DFT results

formula	space group	theory	result
tetragonal Al4Cu15Ge	#123	r²SCAN	average partial charge on copper by Bader partitioning -0.42 e; average partial charge on aluminum by Bader partitioning 1.61 e; average partial charge on germanium by Bader partitioning -0.13 e
monoclinic MgAgYTe3	#11	r2SCAN+rVV10	bulk elastic modulus 48 GPa